Calculated properties

We ran r2SCAN on ClV⁺ in strained 3C-SiC (1 back C atom, ε = (−0.28, −0.28, +0.14)%) and found that its E_ZPL is 1.019 eV, its electron–phonon coupling strength (Huang–Rhys factor S) is 3.08 and its z-axis Stark dipole moment is -1.83 D.